DFT results

Task: estimate the r2SCAN+rVV10 result for the band of the antisymmetric Si-O stretch of O bonded to Ru and two Si (one mode per cell) at the reacting site after the step O-Ru(C5H5)* + H2O → O-Ru(OH)* + CpH (earlier: RuCp2 binds at O-H and loses Cp as CpH) on OH-terminated α-cristobalite SiO2(101) with 4.9 single Si-OH groups per nm² (A_cell = 1.6 nm²) (remark: the product may have lower forms).
Answer: d_avg of the bonds involved in the stretching mode 1.654 Å, axial component of the bond's Cartesian interatomic force constant 20.3 eV/Å² and contribution of the assigned motion to the band 66 %